Simulation summary

| crystal | case | functional | remark | energy of the molecule beside the bond before it reacts (relative to the free gas and the empty glass) [eV] |
|---|---|---|---|---|
| amorphous carbon-doped silicon oxide (SiCOH) with a methyl/Si molar ratio of two thirds (represented by Si27C18O45H54) | reaction Si-O + H2O → Si-OH + H-O of one molecule with one Si-O bond, for a single site chosen for its low-energy product, bond length 1.64 Å, the Si under attack bound to 3 O and 1 C and the departing O to 2 Si at 140° to that bond | PBE0-D3(BJ) on r²SCAN+rVV10 geometries | not checked against measurements; the glass is a bond-switching model | -0.34 |
| amorphous silicon nitride with excess silicon and 13 at.% incorporated H (SiN:H, simulated as Si52N56H16) | reaction Si-H + HF → Si-F + H2 of one molecule with one Si-H bond, one typical site, r(Si–H) = 1.48 Å, CN of attacked Si = 1 H + 3 N, CN of leaving H = 1 Si | rev-vdW-DF2 on r²SCAN+rVV10 geometries | not checked against measurements; the glass is a bond-switching model | -0.41 |
| amorphous SiOCN network in which 11% of the atoms are hydrogen (simulation cell Si40O40N18C10H14) | reaction Si-C + H2 → Si-H + H-C of one molecule with one Si-C bond, one representative bond, r = 1.84 Å, attacked atom Si (neighbors O ×1, N ×2, C ×1), leaving atom C (neighbors H ×2, Si ×2, angles to the bond 106°/113°/114°) | r²SCAN+rVV10 | not checked against measurements; the glass is a bond-switching model | -0.13 |
| amorphous SiBCN with 8% H (modelled as Si28B24N54C8H10) | reaction B-C + HF → B-F + H-C of one molecule with one B-C bond, at one 1.55 Å bond picked for a low transition state, with the attacked B bonded to 2 N and 1 C, and the leaving C to 3 B and 1 Si at angles of 93°, 99° and 105° to the bond | r²SCAN+rVV10 | not checked against measurements; the glass is a bond-switching model; this glass's gap and easiest reactions may be those of defects | -0.88 |
| amorphous hydrogenated silicon carbide (a-SiC:H) containing 42 at.% hydrogen (Si40C44H60 model) | reaction Si-Si + H2 → Si-H + H-Si of one molecule with one Si-Si bond, cleaving one typical 2.41 Å bond, attacked Si center with 3 C and 1 Si ligands, leaving Si with 3 C and 1 Si, angles to the bond at the leaving atom 100°, 104° and 118° | rev-vdW-DF2 on r²SCAN+rVV10 geometries | not checked against measurements; the glass is a bond-switching model; other bonds change too; the molecule is no longer intact at the start | 1.87 |
| hydrogenated amorphous silicon carbonitride (SiCN:H) with 39% H (modelled as Si36N22C28H54) | reaction Si-CH3 + HBr → Si-Br + CH4 of one molecule with one Si-CH3 bond, at one 1.87 Å bond picked as typical, with the attacked Si bonded to 1 H and 3 C, and the leaving C to 3 H and 1 Si at angles of 105°, 113° and 114° to the bond | r²SCAN on r²SCAN+rVV10 geometries | not checked against measurements; the glass is a bond-switching model | 0.16 |
| phosphosilicate glass with one P to eight Si (modelled as Si32P4O74) | reaction P=O + HF → P(F)-OH of one molecule with one P=O bond, at one 1.45 Å bond picked for a low product, with the attacked P bonded to 4 O, and the double bond's O to 1 P | PBE0-D3(BJ) on r²SCAN+rVV10 geometries | not checked against measurements; the glass is a bond-switching model | -0.61 |
| a-SiN:H with 20 at.% H (Si44N62H26 model) | reaction Si-H + H2 → Si-H + H2 of one molecule with one Si-H bond, one typical site, r(Si–H) = 1.48 Å, CN of attacked Si = 1 H + 3 N, CN of leaving H = 1 Si | r²SCAN on r²SCAN+rVV10 geometries | not checked against measurements; the glass is a bond-switching model | 0.06 |
| B/P co-doped amorphous silica (3 B and 2 P per 14 Si, Si28B6P4O75 supercell) | reaction B-O + HCl → B-Cl + H-O of one molecule with one B-O bond, single reaction site chosen for low E_product, 1.35 Å bond, first shell of attacked B: 3 O, of leaving O: 1 B and 1 Si, θ(B–O–Si) = 134° | r²SCAN on r²SCAN+rVV10 geometries | not checked against measurements; the glass is a bond-switching model | 0.24 |
| amorphous SiO2 containing one OH for every six silicon atoms (simulated as Si36O75H6) | reaction Si-O + H2O → Si-OH + H-O of one molecule with one Si-O bond, one scissile bond of 1.63 Å selected for a low-lying transition state, with 4 O around the target Si and 2 Si around the leaving O, whose other bond is at 138° to it | r²SCAN+rVV10 | not checked against measurements; the glass is a bond-switching model | -0.43 |
| OSG network (SiCOH) of composition Si22C22O33H66 with as many CH3 groups as silicon atoms | reaction Si-CH3 + NH3 → Si-NH2 + CH4 of one molecule with one Si-CH3 bond, scission of one 1.84 Å bond chosen for its low-energy product, with 3 O and 1 C around the attacked silicon and 3 H and 1 Si around the leaving carbon, whose other bonds lie 110°, 112° and 112° from it | r²SCAN+rVV10 | not checked against measurements; the glass is a bond-switching model | -0.33 |
| organosilicate glass (SiCOH) with 25% of the bridging O atoms replaced by CH2 (Si32C16O48H32 supercell) | reaction Si-O + HBr → Si-Br + H-O of one molecule with one Si-O bond, a single 1.62 Å bond, picked for its low product energy, between the attacked Si (bound to 4 O) and the leaving O (bound to 2 Si, bond angle 131°) | rev-vdW-DF2 on r²SCAN+rVV10 geometries | not checked against measurements; the glass is a bond-switching model | -0.43 |
| vitreous Al2O3 | reaction Al-O + H2 → Al-H + H-O of one molecule with one Al-O bond, for one 1.72 Å Al–O bond chosen for its low-energy transition state, attacked Al coordinated by 4 O, leaving O by 3 Al, Al–O–Al angles 127° and 148° to that bond | r²SCAN on r²SCAN+rVV10 geometries | not checked against measurements; a learned potential made the glass; other bonds change too; the search is unsure in glasses with a metal; includes a lasting rearrangement of the glass | 0.41 |
| low-k organosilicate glass (SiCOH) with a 1:3 CH3:Si ratio (Si30C10O55H30 supercell) | reaction Si-CH3 + HF → Si-F + CH4 of one molecule with one Si-CH3 bond, for one representative 1.83 Å Si–C bond, attacked Si coordinated by 3 O and 1 C, leaving C by 3 H and 1 Si, at 110°, 111° and 112° to the breaking bond | r²SCAN on r²SCAN+rVV10 geometries | not checked against measurements; the glass is a bond-switching model | -0.35 |
| fluorosilicate glass (SiOF) with 7% F (modelled as Si36F8O68) | reaction Si-O + H2 → Si-H + H-O of one molecule with one Si-O bond, at one 1.62 Å bond picked as typical, with the attacked Si bonded to 4 O, and the leaving O to 2 Si at an angle of 128° to the bond | rev-vdW-DF2 on r²SCAN+rVV10 geometries | not checked against measurements; the glass is a bond-switching model | -0.14 |
| vitreous SiO2 | reaction Si-O + HF → Si-F + H-O of one molecule with one Si-O bond, attack at the Si of one SiO4 unit, 1.63 Å bond taken as typical, leaving O shared by 2 Si with a bridging angle of 128° | PBE0-D3(BJ) on r²SCAN+rVV10 geometries | not checked against measurements; a learned potential made the glass | -0.36 |
| amorphous ZrO2 | reaction Zr-O + H2O → Zr-OH + H-O of one molecule with one Zr-O bond, at one 1.99 Å bond picked for a low transition state, with the attacked Zr bonded to 6 O, and the leaving O to 2 Zr at an angle of 119° to the bond | PBE0-D3(BJ) on r²SCAN+rVV10 geometries | not checked against measurements; a learned potential made the glass; other bonds change too; the search is unsure in glasses with a metal | -0.37 |